[r²SCAN-D4//ωB97X-D3(BJ)] gaseous CHBr2, name: dibromomethyl radical (remark: not checked against measurements): first vertical ionization energy = 8.33 eV, electron affinity (vertical) = 0.39 eV, adiabatic electron affinity (AEA) = 1.55 eV, anion VDE = 2.49 eV
[r²SCAN-D4//ωB97X-D3(BJ)] gaseous WOCl4(C2H4), name: tetrachloro(ethylene)oxotungsten (remark: not checked against measurements): first vertical ionization energy = 10.06 eV, adiabatic ionisation energy to the rearranged cation = 9.10 eV, electron affinity (vertical) = 2.98 eV, adiabatic electron affinity (AEA) = 3.27 eV, anion VDE = 3.42 eV
[ωB97M-V//ωB97X-D3(BJ)] gaseous Zn(OEt), name: ethoxozinc (remark: not checked against measurements): first vertical ionization energy = 8.33 eV, electron affinity (vertical) = 1.46 eV, adiabatic electron affinity (AEA) = 1.72 eV, anion VDE = 1.94 eV
[ωB97M-V//ωB97X-D3(BJ)] gaseous Hf(OMe), name: methoxohafnium (remark: not checked against measurements; spin-contaminated): first vertical ionization energy = 6.27 eV
[B2GP-PLYP-D3(BJ)//ωB97X-D3(BJ)] gaseous AlFI2, name: fluorodiiodoaluminium: first vertical ionization energy = 9.85 eV, adiabatic IP = 9.67 eV
[CCSD(T)//ωB97X-D3(BJ)] gaseous ReO, name: rhenium monoxide (remark: a ground state's spin is unsure; lacks the spin-orbit correction): first vertical ionization energy = 8.38 eV
[r²SCAN-D4//ωB97X-D3(BJ)] gaseous SiOBr2, name: dibromooxosilicon (remark: this method's mean absolute error is over its lab check's limit): first vertical ionization energy = 10.49 eV
[CCSD(T)//ωB97X-D3(BJ)] gaseous CuCl(NH3), name: amminechlorocopper (remark: not checked against measurements): first vertical ionization energy = 9.22 eV, adiabatic IP = 9.25 eV, electron affinity (vertical) = 0.38 eV, adiabatic electron affinity (AEA) = 0.43 eV, anion VDE = 0.42 eV
[PBE0-D3(BJ)//ωB97X-D3(BJ)] gaseous IrCp(CO)(PF3), name: carbonyl(cyclopentadienyl)(trifluorophosphine)iridium (remark: not checked against measurements): first vertical ionization energy = 7.74 eV, adiabatic IP = 7.38 eV, adiabatic electron affinity (AEA) = 0.43 eV, anion VDE = 1.57 eV
[CCSD(T)//ωB97X-D3(BJ)] gaseous GaBr3(C2H4), name: tribromo(ethylene)gallium (remark: not checked against measurements): first vertical ionization energy = 10.40 eV, adiabatic IP = 9.72 eV, electron affinity (vertical) = -0.01 eV, adiabatic electron affinity (AEA) = 2.11 eV, anion VDE = 3.35 eV
[B2GP-PLYP-D3(BJ)//ωB97X-D3(BJ)] gaseous AsH2(tBu), name: (tert-butyl)arsine: first vertical ionization energy = 9.05 eV, adiabatic IP = 8.46 eV
[ωB97M-V//ωB97X-D3(BJ)] gaseous Rh(N2), name: (dinitrogen)rhodium (remark: not checked against measurements): first vertical ionization energy = 7.36 eV, adiabatic IP = 7.20 eV
[PBE0-D3(BJ)//ωB97X-D3(BJ)] gaseous HfI(NMe2)2, name: bis(dimethylamido)iodohafnium (remark: not checked against measurements): first vertical ionization energy = 6.08 eV, adiabatic IP = 5.92 eV, adiabatic electron affinity (AEA) = 0.42 eV
[ωB97M-V//ωB97X-D3(BJ)] gaseous ScCl2(NEtMe), name: dichloro(ethylmethylamido)scandium (remark: not checked against measurements): first vertical ionization energy = 8.77 eV, adiabatic ionisation energy to the rearranged cation = 7.94 eV, electron affinity (vertical) = 0.84 eV, adiabatic electron affinity (AEA) = 1.16 eV, anion VDE = 1.36 eV
[r²SCAN-D4//ωB97X-D3(BJ)] gaseous CoH2, name: cobalt dihydride (remark: not checked against measurements; lacks the spin-orbit correction): first vertical ionization energy = 9.84 eV
[CCSD(T)//ωB97X-D3(BJ)] gaseous NbF, name: niobium monofluoride (remark: not checked against measurements): first vertical ionization energy = 7.40 eV, adiabatic IP = 7.39 eV, electron affinity (vertical) = 1.03 eV
[B2GP-PLYP-D3(BJ)//ωB97X-D3(BJ)] gaseous SiH(SiH3)2, name: hydridobis(silyl)silicon (remark: not checked against measurements): first vertical ionization energy = 7.93 eV, electron affinity (vertical) = 1.33 eV, adiabatic electron affinity (AEA) = 2.04 eV, anion VDE = 2.82 eV
[B2GP-PLYP-D3(BJ)//ωB97X-D3(BJ)] gaseous NbF4Cl, name: chlorotetrafluoroniobium (remark: not checked against measurements): first vertical ionization energy = 12.97 eV, adiabatic IP = 11.22 eV, electron affinity (vertical) = 1.58 eV, adiabatic electron affinity (AEA) = 2.31 eV, anion VDE = 2.88 eV
[B2GP-PLYP-D3(BJ)//ωB97X-D3(BJ)] gaseous CoCl2(OH), name: dichloro(hydroxo)cobalt (remark: not checked against measurements): first vertical ionization energy = 11.35 eV, adiabatic ionisation energy to the rearranged cation = 10.45 eV, electron affinity (vertical) = 3.59 eV, adiabatic electron affinity (AEA) = 3.96 eV
[ωB97M-V//ωB97X-D3(BJ)] gaseous GeCl(NH2)3, name: triaminochlorogermane (remark: not checked against measurements): first vertical ionization energy = 10.04 eV, adiabatic IP = 9.04 eV, adiabatic electron affinity (AEA) = 0.08 eV, anion VDE = 2.34 eV
[ωB97M-V//ωB97X-D3(BJ)] gaseous SiF3Br, name: bromotrifluorosilane (remark: may be wrong, to judge by measurements): first vertical ionization energy = 12.03 eV
[CCSD(T)//ωB97X-D3(BJ)] gaseous SiOI2, name: diiodooxosilicon: first vertical ionization energy = 10.26 eV, adiabatic IP = 9.96 eV
[PBE0-D3(BJ)//ωB97X-D3(BJ)] gaseous Sr(allyl), name: (allyl)strontium (remark: not checked against measurements): first vertical ionization energy = 5.03 eV, adiabatic IP = 4.97 eV, electron affinity (vertical) = 0.70 eV, adiabatic electron affinity (AEA) = 0.78 eV, anion VDE = 0.81 eV
[r²SCAN-D4//ωB97X-D3(BJ)] gaseous W(C6H6)(CO)3, name: (benzene)tricarbonyltungsten (remark: not checked against measurements): first vertical ionization energy = 7.51 eV, adiabatic IP = 7.41 eV, adiabatic electron affinity (AEA) = 0.62 eV, anion VDE = 1.10 eV